Simulation summary

Q: What does ωB97X-D3(BJ) give for the reactant complex of the gas-phase ligand exchange TiCpCl3 + Al(CH3)3 → Ti(CH3)CpCl2 + Al(CH3)2Cl (singlet)?
A: The Ti–Cl distance (bond broken in the reaction) is 2.27 Å, the bond order (Mayer) of the Ti–Cl bond broken on going from reactants to products is 0.93, the Al–C distance (bond broken in the reaction) is 1.97 Å, the bond order (Mayer) of the Al–C bond broken on going from reactants to products is 1.04, the r(Ti–C) for the bond made in the reaction is 4.20 Å and the Ti-C MBO (bond formed on reaction) is 0.00.

Task: estimate the ωB97X-D3(BJ) result for gaseous TiCl (name: titanium monochloride).
Answer: internuclear separation R(Ti–Cl) 2.263 Å

Task: estimate the PBE0-D3(BJ) result for gaseous TiCl3(OSiH3).
Answer: Ti-Cl bond length (central atom to ligand) 2.181 Å, Ti-O bond length (central atom to ligand) 1.742 Å, central Ti atomic charge from intrinsic atomic orbitals 1.28 e and q_Bader(Ti), central atom 2.15 e

Q: What does ωB97X-D3(BJ) give for gaseous TiCl2(OMe)2⁺ (doublet, cation of: dichlorodimethoxotitanium)?
A: The Ti–Cl distance (center to ligand) is 2.149 Å, the smallest titanium–oxygen internuclear separation (central atom to ligand) is 1.694 Å, the maximum centre-to-ligand Ti–O distance is 2.023 Å, the Cl–Ti–Cl angle is 114 deg, the min ∠Cl-Ti-O is 105 deg and the θ_max(Cl–Ti–O) is 113 deg.

Task: estimate the ωB97X-D3(BJ) result for the encounter complex of TiCl4 and (CH3)2NNH2 in the gas-phase protolysis yielding Ti(CH3N(CH3)NH)Cl3 and HCl (singlet).
Answer: Ti–Cl distance (bond broken in the reaction) 2.21 Å, bond order (Mayer) of the Ti–Cl bond broken on going from reactants to products 1.06, H–N distance (bond broken in the reaction) 1.02 Å, bond order (Mayer) of the H–N bond broken on going from reactants to products 0.97, r(Ti–N) for the bond made in the reaction 2.34 Å and Ti-N MBO (bond formed on reaction) 0.43

Task: estimate the ωB97X-D3(BJ) result for the reaction of TiI4 with HCl to form TiClI3 and HI in the gas phase.
Answer: distance between the newly bonded Ti and Cl atoms in the first product 2.15 Å, Ti-Cl Mayer BO (bond formed, product 1) 1.23, q_Ti (Hirshfeld, product 1) 0.23 e, H-I bond length in the second product (bond formed by the reaction) 1.61 Å and BO_Mayer(H–I) of the new bond in product 2 0.99

Q: What does ωB97X-D3(BJ) give for gaseous TiCl3(NHtBu)⁻ (doublet, anion of: (tert-butylamido)trichlorotitanium)?
A: The Ti–Cl distance (center to ligand) is 2.324 Å, the internuclear separation R(Ti–N) is 1.906 Å, the min ∠Cl-Ti-Cl is 109 deg, the widest Cl–Ti–Cl angle is 115 deg, the min ∠Cl-Ti-N is 104 deg and the θ_max(Cl–Ti–N) is 111 deg.

Task: estimate the ωB97X-D3(BJ) result for the gas-phase insertion TiCpCl3 + SiCl2 → Ti(SiCl3)CpCl2.
Answer: Ti–Cl interatomic distance for the bond that reacts in the first reactant 2.21 Å, MBO of the reacting Ti–Cl bond in reactant 1 1.14 and Hirshfeld charge of Ti in the first reactant 0.35 e

Q: What does ωB97X-D3(BJ) give for the gas-phase protolysis Ti(CH3)Cl3 + HCl → TiCl4 + CH4?
A: The distance between the newly bonded Ti and Cl atoms in the first product is 2.16 Å, the Ti-Cl Mayer BO (bond formed, product 1) is 1.20, the q_Ti (Hirshfeld, product 1) is 0.42 e, the H-C bond length in the second product (bond formed by the reaction) is 1.10 Å and the BO_Mayer(H–C) of the new bond in product 2 is 1.00.

Q: What does ωB97X-D3(BJ) give for the vapor-phase conversion of TiF4 and SiH2Cl2 into TiClF3 and SiH2ClF by exchange of ligands?
A: The distance between the newly bonded Ti and Cl atoms in the first product is 2.17 Å, the Ti-Cl Mayer BO (bond formed, product 1) is 1.12, the q_Ti (Hirshfeld, product 1) is 0.74 e, the Si-F bond length in the second product (bond formed by the reaction) is 1.59 Å, the BO_Mayer(Si–F) of the new bond in product 2 is 1.11 and the q_Hirshfeld(Si) in product 2 is 0.44 e.